hexagonal Cs5SiAs3(21-30) (P-62m, No. 189) was studied in r²SCAN, where its surface formation energy equals 0.2 J/m².

Within r²SCAN, tetragonal KBa2Bi2O7(100) (I4/mmm, No. 139) is found to have a surface formation energy of 0.7 J/m².

Within r²SCAN, monoclinic La2Be2O5(001) (C2/c, No. 15) is found to have a surface formation energy of 1.3 J/m².

Within r2SCAN+rVV10, monoclinic BiSbTe3 (C2/m, No. 12) is found to have a ΔH_f of -0.2 eV atom⁻¹.

Ca3SbO (Pm-3m) was studied in r²SCAN, where its mean atomic volume equals 22 Å3/atom.

Within r²SCAN, trigonal CsAu3In6 (P-3m1, No. 164) is found to have a crystal density of 8.36 g/cc, a cohesion energy of 2.84 eV atom⁻¹ and a DOS at E_F of 0.282 per eV per atom.

tetragonal Sr2Rh (I4/m, No. 87) (spin-orbit: if heavy) was studied in r2SCAN with the coupling to phonons, where its γ (r2SCAN, with SOC correction if any) equals 5.62 mJ/(mol K²).

tetragonal TlYTe4 (P4/mcc, No. 124) was studied in r2SCAN+rVV10, where its crystal density equals 6.89 g/cc, its energy above the lowest-energy combination of other phases equals -10 meV per atom and its cohesion energy equals 3.62 eV atom⁻¹.

Within r²SCAN, tetragonal ScRu4Ge4 (I4/mmm, No. 139) is found to have a mean atomic volume of 15 Å3/atom.

cubic ZnBe3Te4 (P-43m, No. 215) was studied in r²SCAN, where its κ_ph,a (300 K, r2SCAN BTE) equals 24.18 W/m·K, its lattice contribution to the thermal conductivity along b at 300 K (Boltzmann transport, r2SCAN meta-GGA) equals 24.18 W/m·K, its κ_L along c at 300 K (r2SCAN-BTE) equals 24.18 W/m·K, its phonon mean free path at 50% cumulative lattice thermal conductivity at 300 K (BTE, r2SCAN) equals 140.9 nm, its κ_L (avg., isotopically pure, 300 K, r2SCAN-BTE) equals 27.29 W/m·K and its four-phonon scattering fraction for heat-carrying modes at 300 K from the Boltzmann transport equation with r2SCAN equals 8.3 %.

rhombohedral InGeAsSe (R3m, No. 160) was studied in HSE, where its theoretical electronic band gap equals 0.9 eV.

Within r²SCAN, the (011) surface of Rb2O2 (Immm) is found to have an IP of 1.8 eV.

trigonal Li2ScAg11B4 (P-3m1, No. 164) (spin-orbit: if heavy) was studied in r²SCAN, where its r2SCAN square-wire resistivity ρ (w = 8 nm, T = 300 K, any SOC correction included) equals 8.1 μΩ-cm.

Within r2SCAN+rVV10, tetragonal CdGa2GeAs4 (I-4, No. 82) is found to have a magnetic moment of 0.0 μ_B/atom.

monoclinic TiNbO3N (P21, No. 4) was studied in DD-RSH-CAM with spin-orbit coupling, where its theoretical electronic band gap equals 3.4 eV.

Within HSE, cubic CsAu (Fm-3m, No. 225) is found to have a hole Fermi surface complexity factor (HSE06) of 4.8, a HSE06 hole effective mass along the lightest direction of 0.52 m_e, a largest principal hole effective mass (HSE06) of 0.52 m_e, a smallest HSE06 direct gap between the top two valence bands near the band edge of 1.53 eV, an assured HSE06 complexity factor for holes of 4.8 and an assured HSE06 hole DOS effective mass of 1.49 m_e.

Within r2SCAN+U, Reuss's bound at 300 K, orthorhombic FeSbO4 (Cmmm, No. 65) is found to have a Reuss bound on the bulk modulus at T = 300 K calculated with r²SCAN+U of 187.1 GPa.

rhombohedral ordered W0.5Mo0.5S2 (R-3m, No. 166) was studied in r2SCAN+rVV10, where its shear modulus G equals 36 GPa and its modulus of elasticity in tension equals 88 GPa.

Within r2SCANh, tetragonal ordered Cd0.5Zn0.5I2 (I-4, No. 82) is found to have a magnetic moment of 0.0 μ_B/atom.

O-form P2O5 was studied in HSE, where its theoretical smallest direct gap equals 7.67 eV, its crystal density equals 2.56 g/cc and its energy above the lowest-energy combination of other phases equals -224 meV per atom. Experimentally, it has a density of 2900 kg/m³ (three-dimensional framework form).

Within r²SCAN, rhombohedral Sm6CrO12 (R-3, No. 148) is found to have a shear modulus G of 59 GPa and a modulus of elasticity in tension of 156 GPa.

Within r²SCAN, orthorhombic MoRuB4 (Pmmn, No. 59) is found to have a compression modulus of 303 GPa.

triclinic KCaVO4 (P-1, No. 2) (temperature: 300) was studied in r²SCAN, where its highest principal lattice thermal conductivity (LTC) at 300 K from an r2SCAN phonon BTE calculation equals 1.44 W/m·K, its κ_L (avg., isotopically pure, 300 K, r2SCAN-BTE) equals 1.05 W/m·K, its four-phonon scattering fraction for heat-carrying modes at 300 K from the Boltzmann transport equation with r2SCAN equals 16.6 %, its phonon mean free path at 50% cumulative lattice thermal conductivity at 300 K (BTE, r2SCAN) equals 6.3 nm, its κ_ph,a (300 K, r2SCAN BTE) equals 1.43 W/m·K and its lattice contribution to the thermal conductivity along b at 300 K (Boltzmann transport, r2SCAN meta-GGA) equals 0.90 W/m·K.

hexagonal SnP2O7 (P63/m, No. 176) was studied in a calculation of effective masses (r2SCAN on HSE06's structure, without spin-orbit coupling), where its separation ΔE between the top valence band and the next lower band at the hole band edge equals 0.04 eV.